compound	symmetry	case	method	result
Pt5Zn	P4/mmm	-	vdW-DF-C09	volume 14.8 Å^3/atom
CrRuP	Pnma	under biaxial strain of +2.4% in the (001) plane, other dimensions fixed	HLE16	largest single-site spin moment (m_max) 4.062 μ_B